When a Zn atom (bonded to 4 O; 3.68 Å from the defect) at interstitial H (charge -1; as a hydroxyl; nearest metals Zn at 2.5 Å, Zn at 2.5 Å, In at 2.5 Å, Zn at 2.6 Å and Zn at 2.8 Å) in a-In-Zn-O (cation ratio In:Zn = 1:2) is calculated with HSE06 on r2SCAN geometries (remark: such values missed their lab check; a learned potential made the glass; metals trap two of the electrons, and in HSE06 such forms are almost never as stable as charge +1), the ⁶⁷Zn NQCC (C_Q) is -23.7 MHz.
When one Sc atom on free-standing monolayer h-BN with a six-atom hole (one ring) (where it lands) is calculated with r2SCAN+rVV10 (remark: this method missed its lab check), the d⊥ from the sheet mid-plane is 0.00 Å.
When Hg on Hf's site in monoclinic HfO2 in P21/c (net spin 1 μB at charge -1 and 0 μB at charge -2) is calculated with DD-r2SCAN (remark: the host also self-traps holes; such values missed their lab check), the vertical emission energy for radiative hole capture at charge state -2 is 0.97 eV and the vertical excitation energy from the VBM to the defect level, initial charge state -1 is 2.80 eV.
When an O atom (bonded to 1 Ga and 2 Zn; 3.68 Å from the defect) at interstitial H (charge -1; as H on metal; nearest metals Ga at 1.7 Å, Zn at 1.8 Å, Zn at 2.6 Å, In at 3.0 Å and Ga at 3.1 Å) in InGaZnO₄ quenched into the amorphous state at 270 K ps⁻¹ is calculated with DFT (r2SCAN) (remark: not checked against measurements; a learned potential made the glass; usually not the lowest form at this charge; without the cell's charged background, about 0.2 eV higher per unit of positive charge; with the core hole its sign may differ), the O 1s XPS binding energy shift (initial-state approximation) referenced to the mean of all O sites in the defect-free film is -0.44 eV and the O 1s BE shift (initial state only, same atom, defective minus pristine) is -0.04 eV.
When the reaction Al(CH3CH(CH2)CH3)3Cl* + Ni(tmeda)Cl* → Ni(CH3CH(CH2)CH3)(tmeda)Cl* + Al(CH3CH(CH2)CH3)2Cl* on Al/Ni-terminated NiAl(110) (tmeda: tetramethylethylenediamine) is calculated with r2SCAN+rVV10//rev-vdW-DF2 (remark: this method puts whole depositions too far uphill), the reaction energy relative to isolated adsorbed species, without coadsorbate interactions is 0.20 eV.
We ran ωB97M-V//ωB97X-D3(BJ) on gaseous BF3(OH2) (name: aquatrifluoroboron) and found that its F 2p character of the orbital vacated on vertical ionization is 75 %, its O 2p character of the orbital vacated on vertical ionization is 25 % and its rms radius of the hole orbital for vertical ionization is 1.6 Å.
We ran DFT (LDA) on HfO₂, polar orthorhombic Pca21 structure, O sublattice 3.12% vacant with no charge compensation (film orientation: (001), biaxial strain: +2%, cell: Hf₃₂O₆₂, single domain, long axis: 1, polarization direction (fluorite reference): 3) (remark: not checked against measurements) and found that its piezoelectric coefficient e33 is -2.30 C/m2, its piezoelectric coefficient e31 is -1.94 C/m2, its piezoelectric coefficient e32 is -1.52 C/m2, its piezoelectric coefficient e15 is -0.35 C/m2 and its piezoelectric coefficient e24 is 0.57 C/m2.
When the conversion of surface-bound TiCpCl3 and AlCl₃ into surface-bound TiCpCl2 and AlCl₄ on aluminum-terminated Al₃Ti(110) is calculated with r2SCAN+rVV10//rev-vdW-DF2 (remark: this method puts whole depositions too far uphill; may include the slab's own magnetism), the reaction energy relative to isolated adsorbed species, without coadsorbate interactions is -0.51 eV.